DFT results

| Compound | Space group | Functional | ξ_clean [nm] | λ × mean-squared phonon energy [meV²] | λ_L (clean limit) [nm] | ω_ln [meV] |
|---|---|---|---|---|---|---|
| SrAuGeH | P3m1 | DFT (PBEsol) | 2472 | 523 | 70 | 16.4 |